First-principles data

Hf2Zr2Si3GeO16 in P-4m2
functional: GGA-PBE
remark: doubtful: it includes the strain energy of another functional's geometry
ΔE_mix vs. I-4m2 HfZrSi2O8 and I-4m2 HfZrGe2O8: 4.919 meV atom⁻¹